Calculated properties

Task: estimate the DFT-LDA result for a (110) surface slab of Li2AgPb (thickness of about 9 Å, with substitution of the outermost Pb by Mg).
Answer: workfunction 3.80 eV

Task: estimate the DFT-LDA result for a (110)-oriented surface of zinc blende NbN (No. 216) (thickness t = 11.8 Å).
Answer: workfunction 4.48 eV
Experiment gives NbN (phase not stated) a work function of 3.92 eV.

Q: What does HSE03 give for an isolated sheet of ZrSnS2TeSe (remark: doubtful: the step to a band edge, which was taken from another method's bands, may not hold here)?
A: The workfunction is 5.51 eV.

Q: What does DFT (PBE) give for a (111)-oriented surface of vacancy-ordered double perovskite Cs2WCl6 (thickness t = 12.2 Å)?
A: The workfunction is 3.82 eV.

Task: estimate the PBE+D3(BJ) result for an isolated sheet of Pt2Se3Te (No. 156) (layer number N = 1) (remark: doubtful).
Answer: workfunction 4.94 eV

Q: What does DFT (PBE) give for substitutional silicon on the antimony site (Si(Sb)) in a sheet of Sb2Te3 (25% Si substitution) (remark: doubtful)?
A: The workfunction is 4.82 eV.

Task: estimate the HSE03 result for a (101)-oriented surface of InTe (No. 140) (thickness t = 10.7 Å).
Answer: workfunction 4.20 eV

Q: What does vdW-DF2 give for a (11-20)-oriented surface of InAuNiSn (No. 156) (thickness t = 8.4 Å)?
A: The workfunction is 4.38 eV.

Q: What does DFT-LDA give for Si substituting for Ga (site 2 of 3) in a sheet of GaTe (8.33% Si) (remark: doubtful)?
A: The workfunction is 3.53 eV.

Q: What does DFT (PBEsol) give for a (11-20) film of Ta2C (about 8 Å thick, with Nb for the outermost Ta)?
A: The workfunction is 3.70 eV.

Task: estimate the DFT (PBE) result for the (111) surface of HfRh3 (Pm-3m) (6.8 Å film).
Answer: workfunction 4.67 eV

Q: What does rev-vdW-DF2 give for a sheet of GeSb2Se4 (R3m) (2 layers) (remark: doubtful)?
A: The workfunction is 4.66 eV.

Task: estimate the DFT (PBE) result for a (110)-oriented surface of KNaAu2 (No. 123) (thickness t = 8.0 Å).
Answer: workfunction 3.21 eV

Q: What does r2SCAN meta-GGA give for a (100) film of KMgBi (about 7 Å thick (on the ordered crystal's own axes), with Hg for the outermost K)?
A: The workfunction is 4.42 eV.

Task: estimate the r2SCAN meta-GGA result for a (001)-oriented surface of AuCd-type MoIr (thickness t = 9.7 Å).
Answer: workfunction 5.07 eV

Task: estimate the PBE+D3(BJ) result for an isolated sheet of C2As2Te (No. 164) (layer number N = 1).
Answer: workfunction 4.64 eV

Task: estimate the DFT-LDA result for substitutional niobium on the hafnium site (Nb(Hf)) in a sheet of HfNCl (1/8 substitution).
Answer: workfunction 4.77 eV

Task: estimate the DFT (PBE) result for a (10-10)-oriented surface of SnGe (No. 194) (thickness t = 14.2 Å).
Answer: workfunction 4.31 eV

Task: estimate the DFT (PBE) result for a (101)-oriented surface of B11 TiCu (thickness t = 11.1 Å).
Answer: workfunction 4.31 eV

Task: estimate the r2SCAN meta-GGA result for a (001)-oriented surface of B20 RhSi (thickness t = 4.7 Å).
Answer: workfunction 4.55 eV

Task: estimate the DFT (PBEsol) result for the (010) surface of Rb2Pd3Se4 (Fddd) (11.1 Å film).
Answer: workfunction 4.19 eV

Q: What does DFT-LDA give for an isolated sheet of Nb2S3Te (No. 31) (4 monolayers) (remark: doubtful)?
A: The workfunction is 5.95 eV.

Task: estimate the vdW-DF2 result for a (100)-oriented surface of rutile VO2 (No. 136) (thickness t = 6.8 Å).
Answer: workfunction 5.95 eV
As measured, VO2 (P21/c) has a work function of 4.81 eV.

Task: estimate the r2SCAN+rVV10 result for a (110)-oriented surface of L10 PdNi (thickness t = 11.3 Å).
Answer: workfunction 4.97 eV

Task: estimate the WC result for the (001) surface of TiGeSi (C2/c) (10.8 Å film).
Answer: workfunction 4.00 eV

Task: estimate the optB88-vdW result for a (100)-oriented surface of TiPtSi2 (No. 31) (thickness t = 4.0 Å).
Answer: workfunction 4.86 eV

Q: What does DFT (PBE) give for a (110)-oriented surface of WMoGeSi3 (No. 99) (thickness t = 9.1 Å)?
A: The workfunction is 4.30 eV.

Q: What does DFT (PBEsol) give for a (001)-oriented surface of B20 FeSi (thickness t = 8.8 Å) (remark: doubtful)?
A: The workfunction is 4.65 eV.

Q: What does rVV10 give for an isolated sheet of PbSnSe2Te (No. 160) (3 monolayers) (remark: doubtful)?
A: The workfunction is 5.10 eV.

Task: estimate the RPBE result for a neutral Si-on-Pb antisite (next to 1 Si) in a sheet of Pb3SiC2 (24-atom cell) (remark: doubtful).
Answer: workfunction 4.21 eV

Q: What does DFT (PBE) give for a (0001)-oriented surface of hexagonal close-packed Zn (thickness t = 12.0 Å)?
A: The workfunction is 4.05 eV.
In the lab, it shows a work function of 4.26 eV ((0001) face, photoelectric).

Task: estimate the DFT (PBEsol) result for a (010)-oriented surface of La2PtAu (No. 38) (thickness t = 7.9 Å).
Answer: workfunction 3.02 eV